1. Pm-3m SrTiO3(110) on P21/c Pb2O3(100): r²SCAN+rVV10 ideal work of separation 0.805 J/m^2, closest atomic contact across the interface 2.54 Å, interfacial dipole shift -0.120 eV
2. YZrTe2 (P-3m1, no. 164): r²SCAN+rVV10 ρ_calc 6.86 g/cm^3, decomposition energy ΔEd (compound minus competing phases) 141 meV per atom, energy of cohesion 5.05 eV per atom, DOS at the Fermi level 0.74 per eV per atom
3. P42/mnm IrO2(100) on Pm-3m CsPbCl3(110): r²SCAN+rVV10 (remark: this method failed a lab check: work of separation) ideal work of separation 1.25 J/m^2
4. orthorhombic Ca2SnO4(010)/orthorhombic Zn2SnO4(001) [spinel (100)]: r²SCAN+rVV10 ideal work of separation 2.85 J/m^2, closest atomic contact across the interface 2.05 Å, interfacial dipole shift -1.94 eV
5. Pb(111)–baddeleyite-structured ZrO2(−111) interface: r²SCAN+rVV10 (remark: this method failed a lab check: a work of adhesion's change between two substrates) ideal work of separation 0.470 J/m^2, adhesion energy Wad (capped at twice the metal's surface energy) 0.469 J/m^2, Young contact angle θY 89.6 deg
6. Fm-3m Li2Se(111) on Fm-3m Li2S(111): r²SCAN+rVV10 with HSE06 band edges valence band lineup (film measured from the substrate) 0.757 eV, conduction band lineup (film measured from the substrate) 0.109 eV
7. fluorite-type DyH2(110)/cubic CaS(100) stack: r²SCAN+rVV10 with HSE06 band edges (remark: this method failed a lab check: a barrier's change between two metals on one substrate; 4f levels left out) Schottky barrier height for electrons 0.247 eV, Schottky barrier height for holes 3.15 eV
8. cubic LiCl(100)/cubic CdTe(110): r²SCAN+rVV10 ideal work of separation 0.162 J/m^2, closest atomic contact across the interface 2.76 Å, interfacial dipole shift -0.316 eV